{"compound": "orthorhombic GeSi2O6", "space_group": "C222, no. 21", "system": "uniaxial strain ∥ [010]: +3%", "method": "PBE0@PBE", "theoretical electronic band gap [eV]": 7.24}